With PBEsol, we obtain for Pd$_{5}$Pb in R32, rhombohedral a lowest ω$_{opt}$(Γ) (< 0 if imaginary) of 68.22 cm-1.
With r²SCAN+D3(BJ), we obtain for Sn$_{3}$S$_{4}$Se$_{2}$ in C2/m, monoclinic (-4.5% axial strain along [010] at fixed cross-section) a theoretical band gap E$_{g}$ of 0.75 eV.
With GW (G₀W₀@PBEsol), we obtain for LiSrAs in P$\bar{6}$m2, hexagonal (in the LiBaAs lattice) a theoretical E$_{g}$^dir of 1.326 eV.
With r2SCAN, we obtain for Cs$_{2}$SrF$_{4}$ in I4/mmm, tetragonal (at p = 2 GPa) (remark: without LO-TO splitting) a highest-frequency Γ mode without LO–TO splitting of 414 cm-1.